[PBEsol] Ca₃Ag₂Ge₄ [C2/m], (010) face, 8.7 Å film: specific surface energy = 0.91 J/m²
[EAM (force field)] Pt4PdCu4 [I4/mmm], (110) surface, 11.3 Å film: specific surface energy = 2.14 J/m²
[SCAN+rVV10] Ta₄Cr [I4/m], (100) face, 3.6 Å film (remark: doubtful: it includes the strain energy of another functional's geometry): specific surface energy = 2.70 J/m²
[PBEsol] CaMg2Ir [Cmcm], (010) surface, 10.2 Å film: specific surface energy = 0.69 J/m²
[r2SCAN] SrGeF6 [R-3m], (11-20) surface, 10.7 Å film: specific surface energy = 0.28 J/m²
[LDA] Sc₃SiSe [P2₁/m], (001) face, 15.1 Å film (remark: doubtful: it includes the strain energy of another functional's geometry): specific surface energy = 1.11 J/m²
[PBEsol] In₅NP₃As [Cm], (010) face, 6.1 Å film: specific surface energy = 0.71 J/m²
[MACE-MPA-0 (machine-learned potential)] SrHOI [Pnma], (010) face, 4.2 Å film: specific surface energy = 0.27 J/m²